Computed values

We ran HSE06 at r²SCAN's lattice on a potassium atom occupying a tin lattice site next to hydrogen at an interstitial site in alpha-tin monoxide in P4/nmm (charge 0, C1 but nearly Cs symmetry, local vibrational mode: the highest of 3, mainly a stretch of O-H) (remark: the structure may be metastable in r2SCAN) and found that its vibrational frequency in the harmonic approximation is 3489 cm-1.